Li2HgBr4 in I-4; r2SCAN; volume 29.2 Å³/atom
Zr3AlP in Cmcm; HSEsol; calculated band gap 0.00 eV
C6H5FN2 in P-1, at a pressure of 4 GPa; HSE06+D3; density 1.722 g/cm³; mean distance to the nearest neighbour 1.124 Å; mean distance from the F site to its first shell of neighbours 1.048 Å
SrGeBr6 in Fm-3m; PBEsol (remark: without LO-TO splitting); top optical phonon 208 cm-1
CuHg2GaS4 in Ama2; rSCAN (remark: doubtful: it includes the strain energy of another functional's geometry); energy relative to the I-4 order 16.16 meV/atom
TiInCl6 in R-3; HSE06; energy of formation -1.37 eV/atom
LuNi4Ga2Al in R-3m, under biaxial strain of +1% in the (10-10) plane; SG4; calculated band gap 0.00 eV
Na2CdGeS4 in Pmn2_1; PET-MAD-S 1.6 (machine-learned potential); energy of formation -0.95 eV/atom
Au2ZnGa3 in Pn-3m; optB88-vdW; energy of formation -0.20 eV/atom
V5Mn4Cu in P4/mmm; optB86b-vdW; density of states within about 0.2 eV of the Fermi level 0.586 states/eV per atom
Zr4S5Te3 in Pm, on the lattice of Pt4S5Te3; r2SCAN+D3(BJ) (remark: doubtful: a control may not isolate what it is meant to, or may not be quite as described); density of states within about 0.4 eV of the Fermi level 0.196 states/eV per atom
Hf3Fe4Al in R-3m; rVV10; energy of formation -0.35 eV/atom
Ti5Pd2NiSi8 in Pm, (001) in-plane biaxial strain of +2%, no out-of-plane cell relaxation; r2SCAN; density of states within about 0.4 eV of the Fermi level 0.443 states/eV per atom; energy relative to the unstrained cell 10.88 meV/atom; mean in-plane stress, positive in tension 6.067 GPa
Fe2Ni7 in P-62m, under biaxial strain of -1.2% in the (10-10) plane; PBEsol+DMFT; largest lasting moment of a d shell in the paramagnet 2.379 μB; largest instantaneous moment of a d shell 2.667 μB
HgCd7S6Se2 in P3m1; Stillinger-Weber (force field); volume 25.6 Å³/atom
SrLaPt2P2 in P-3m1, under biaxial strain of -2% in the (0001) plane; r2SCAN; density of states within about 0.2 eV of the Fermi level 0.261 states/eV per atom; mean in-plane stress, positive in tension -5.793 GPa